unsupported 6-cation-layer HfO₂ (100) slab cleaved from the centrosymmetric orthorhombic Pbcn phase, indexed on a 4.9 × 5.7 × 5.2 Å cell, with 1 × (O replaced by NH) on each face per 30 Å² cell; one-shot HSE06 on r2SCAN+rVV10 orbitals and geometries (remark: not checked against measurements; sensitive to the arrangement of H; the k-mesh can miss a band edge); average bulk-based EA of the two surfaces: 1.07 eV
free-standing (-101) slab of monoclinic (P21/c) Hf₀.₅Zr₀.₅O₂ with 8 cation layers, Hf and Zr in alternate planes, with 1 HF taken up on each face per 35 Å² cell; r2SCAN+rVV10 (remark: not checked against measurements; sensitive to the arrangement of H; the k-mesh can miss a band edge); average bulk-based EA of the two surfaces: 3.35 eV
free-standing (010) slab of monoclinic (P21/c) ZrO₂ with 6 cation layers, at +3% biaxial strain, bare; r2SCAN+rVV10 (remark: not checked against measurements; the k-mesh can miss a band edge); average bulk-based EA of the two surfaces: 3.75 eV